First-principles data

r2SCAN+rVV10 predicts that the reaction MoCl5 → MoCl4* + Cl* at a full inhibitor layer of aniline (bound by aniline → aniline*; 1.3 per nm²), less one molecule per cell, on bare Ir(111) (1.59 nm² cell) has a q_Bader of the reacting Mo atom at the transition state of 1.62 e and a q_Bader of the reacting Cl atom at the transition state of -0.45 e.